Computed values

diffusion of the interstitial N in bulk θ-CuAl2; r2SCAN+rVV10 (remark: the same calculation in r2SCAN missed its lab check); migration energy barrier 1.77 eV
theta-tantalum mononitride, migration of the W_Ta–V_Ta pair, path: the lowest for long-range travel along one line; GGA-PBEsol (remark: not checked against measurements); E_m 3.85 eV